Computed values

Task: estimate the r2SCAN with HSE06 band edges result for a vacancy on the Ta sublattice (VTa) in Ca4Ta2O9 (P21/c) (site 4e at 0.17 0.51 0.34).
Answer: unpaired electrons (charge +3) 2, unpaired electrons (charge +2) 1, unpaired electrons (charge +1) 0.00, unpaired electrons (charge 0) 1, unpaired electrons (charge -1) 0.00 and unpaired electrons (charge -3) 0.00

Task: estimate the r2SCAN with HSE06 band edges result for a Mg-for-Cu substitution (MgCu) in LiCuCO3 (P21/c) (in the growth that favours it most) (remark: further charges may be stable).
Answer: formation energy with Fermi level in mid gap 3.18 eV

Task: estimate the r²SCAN result for S/Ta site exchange in Ta3S2 (Aem2) (charge: 0).
Answer: energy to exchange two nearby atoms 4.83 eV

Q: What does r²SCAN give for a single lanthanum impurity atom in WGe2 (Pnma) (remark: it replaces W)?
A: The heat of solution at saturation is 4.68 eV and the change of volume is 23.6 Å³ per solute atom.